Simulation summary

compound	symmetry	system	method	result
B6As5Sb	#6	-1% biaxial strain in the (100) plane	GFN1-xTB (tight binding)	electron effective mass 0.33 electron masses
C20H19NO4	#2	-3.6% biaxial strain in the (010) plane, other dimensions held	HSE06+D3(BJ)	calculated band gap 2.64 eV